With SevenNet-l3i5 (machine-learned potential), we obtain for Ti2WVO8 (space group Cmmm) (remark: not the ground state) a min. optical phonon freq. at Γ (imag. as negative) of -94.77 1/cm.

With SevenNet-l3i5 (machine-learned potential), we obtain for indium gallium aluminum sulfide (In<sub>2</sub>GaAlS<sub>6</sub>) (space group P-6m2, hexagonal) a min. optical phonon freq. at Γ (imag. as negative) of -96.36 1/cm.

Calculations on In<sub>3</sub>GaAs<sub>2</sub>Sb<sub>2</sub> (space group P-4m2, tetragonal) with PET-OMAD-S (machine-learned potential) yield a min. optical phonon freq. at Γ (imag. as negative) of 42.67 1/cm.

Experimentally, unstrained AlN (P63mc) has an electronic permittivity of 4.6. Experimentally, unstrained AlN (wurtzite, P63mc) has a refractive index of 2.1 (at 555 nm, 300 K). Calculations on wurtzite aluminum nitride (+3.38% [1-100]/[0001] shear strain) with PBEsol yield a min. optical phonon freq. at Γ (imag. as negative) of 235.0 1/cm, an average ε<sub>∞</sub> of 4.571 and a mean long-wavelength refractive index of 2.138.

Calculations on L12 Fe<sub>3</sub>Ga (space group Pm-3m, cubic) with r2SCAN yield a min. optical phonon freq. at Γ (imag. as negative) of 201.6 1/cm.

With PBE, we obtain for lithium beryllium arsenide (LiBeAs) (space group P4/nmm, tetragonal) ((110)-plane biaxial strain: +2.25%) a min. optical phonon freq. at Γ (imag. as negative) of 108.0 1/cm, an average ε<sub>∞</sub> of 9.248 and a mean long-wavelength refractive index of 3.041.

With PBE, we obtain for Al<sub>2</sub>NP (space group P3m1, trigonal) ((0001)-plane biaxial strain: -1.2%) a min. optical phonon freq. at Γ (imag. as negative) of 144.8 1/cm.

Calculations on hafnium tin oxide (HfSnO<sub>4</sub>) (space group Cmmm, orthorhombic) ([100] axis strained uniaxially by -1.2%) with PET-OMAD-S (machine-learned potential) yield a min. optical phonon freq. at Γ (imag. as negative) of 58.27 1/cm.

With MACE-MPA-0+D3(BJ) (machine-learned potential), we obtain for magnesium mercury beryllium sulfide (MgHg<sub>2</sub>BeS<sub>4</sub>) (space group P3m1, trigonal) a min. optical phonon freq. at Γ (imag. as negative) of 12.21 1/cm.

Calculations on gallium aluminum antimonide (Ga<sub>2</sub>AlSb<sub>3</sub>) (space group P3m1, trigonal) (+2% equibiaxial strain in (10-10), other strain components zero) with PET-MAD-S 1.6 (machine-learned potential) yield a min. optical phonon freq. at Γ (imag. as negative) of 30.92 1/cm.

With PBEsol, we obtain for titanium disilicide (TiSi<sub>2</sub>) (space group Fm-3m, cubic) a min. optical phonon freq. at Γ (imag. as negative) of 187.9 1/cm.

Calculations on scandium gallium nitride (ScGaN<sub>2</sub>) (space group P4/mmm, tetragonal) with PET-OMAD-S (machine-learned potential) yield a min. optical phonon freq. at Γ (imag. as negative) of 135.5 1/cm.

Calculations on B<sub>3</sub>P<sub>2</sub>As (space group I-4m2, tetragonal) ([100] axis strained uniaxially by -0.5%) with PBEsol yield a min. optical phonon freq. at Γ (imag. as negative) of 208.6 1/cm.

Calculations on In2CO (space group P-6m2) with MACE-MPA-0 (machine-learned potential) yield a min. optical phonon freq. at Γ (imag. as negative) of -84.81 1/cm.

Calculations on zirconium tungsten titanium silicide (Zr<sub>2</sub>WTiSi<sub>4</sub>) (space group Pm, monoclinic) with SevenNet-l3i5 (machine-learned potential) yield a min. optical phonon freq. at Γ (imag. as negative) of 113.7 1/cm.

Calculations on scandium yttrium aluminum nitride (Sc<sub>3</sub>Y<sub>3</sub>AlN<sub>7</sub>) (space group Cm, monoclinic) with PET-MAD-S 1.6 (machine-learned potential) yield a min. optical phonon freq. at Γ (imag. as negative) of 116.1 1/cm.